Simulation summary

Ti4AgC3 in P63/mmc, substrate: Cu(111) by DFT-r2SCAN → strain at the best simple match to Cu(111) 17.6 %, strain at the best match to Cu(111) that keeps its symmetry 4.9 %, strain at the best simple match to Cu(111) that keeps its symmetry 17.6 %, smallest cell that fits Cu(111) within 2% 72 Å²
Zn3Al2Te6 in C2 by DFT-r2SCAN → bulk modulus 39 GPa